Computed values

formula, space group, system, method, result
4H-SiC, P63mc, "Sc on Si's site next to interstitial C, 4H polytype, charge +1, Cs symmetry", r2SCAN, bond length C-C (at the defect) 1.263 Å; net spin moment 0 μB
α-aluminum oxide, R-3c, "defect pair of C substituting for O and C substituting for O, q = +2, point group C1", RPBE at r2SCAN's lattice, bond length C-C (at the defect) 1.266 Å